PBE run on YGaO₃ [R3̄c], lattice fixed to that of YAlO₃ (remark: without LO-TO splitting) finished: top optical phonon = 788 cm-1
r2SCAN run on Cd₂SSe [R3m] (remark: without LO-TO splitting) finished: top optical phonon = 288 cm-1
SevenNet-0 (machine-learned potential) run on AgCuPdSn [Pm] (remark: without LO-TO splitting) finished: top optical phonon = 172 cm-1
MACE-MPA-0 (machine-learned potential) run on SrPbBi₄O₈ [Amm2] (remark: without LO-TO splitting) finished: top optical phonon = 483 cm-1